DFT results

crystal, space group, functional, remark, top zone-centre optical mode [cm-1]
GaVO3, P63/mmc, r2SCAN+U, without LO-TO splitting, 678
La3As2O7Cl, "P4_2/mnm, no. 136", r2SCAN, has imaginary modes; without LO-TO splitting, 798
CuInGeSe4, I-4, r2SCAN+rVV10, without LO-TO splitting, 272
SrFeTeO6, "C2, no. 5", r2SCAN+U, without LO-TO splitting, 716
MoRu3, P63/mmc, r2SCAN, without LO-TO splitting, 237
Gd-Ga compound GdGa6, "P4/nbm, no. 125", r2SCAN, has imaginary modes; without LO-TO splitting, 264
rubidium manganese hydride Rb2MnH5, "P4/mmm, no. 123", r2SCAN, without LO-TO splitting, 1539
thallium strontium chromium oxide Tl2SrCr2O8, "R-3m, no. 166", r2SCAN, has imaginary modes; without LO-TO splitting, 940
distorted infinite-layer CaFeO2, -, r2SCAN+U, without LO-TO splitting, 646
zinc tantalum molybdenum oxide Zn2TaMoO6, "P2_1/m, no. 11", r2SCAN+U, without LO-TO splitting, 782
lithium cadmium zirconium fluoride Li2CdZrF8, "I-4, no. 82", r2SCAN, without LO-TO splitting, 525
Bi6O8S, "R-3, no. 148", r2SCAN, without LO-TO splitting, 626
sodium zinc zirconium fluoride NaZnZr2F11, "C2/m, no. 12", r2SCAN, has imaginary modes; without LO-TO splitting, 631
lanthanum hafnium oxide La2HfO5, "Pnma, no. 62", r2SCAN, without LO-TO splitting, 660
Ni3Sn4, R-3m, r2SCAN, without LO-TO splitting, 237
NaNiIO6, "P312, no. 149", r2SCAN, without LO-TO splitting, 715
gallium(II) oxide, "Immm, no. 71", r2SCAN, without LO-TO splitting, 584
cesium zinc protactinium oxide Cs3Zn2PaO6, "P-3m1, no. 164", r2SCAN, has imaginary modes; without LO-TO splitting, 748
cesium copper neptunium sulfide CsCuNpS3, "Cmcm, no. 63", r2SCAN+rVV10, without LO-TO splitting, 336
tungstia, "P6_3cm, no. 185", r2SCAN, has imaginary modes; without LO-TO splitting, 1055
Ca2AgSbS4, "Fmm2, no. 42", r2SCAN, has imaginary modes; without LO-TO splitting, 287
silver tin fluoride Ag3SnF7, "Cm, no. 8", r2SCAN, without LO-TO splitting, 538
BaMg2Si2O7, "C2/c, no. 15", r2SCAN, without LO-TO splitting, 1041
lithium zinc orthosilicate, "P2_1/c, no. 14", r2SCAN, without LO-TO splitting, 1025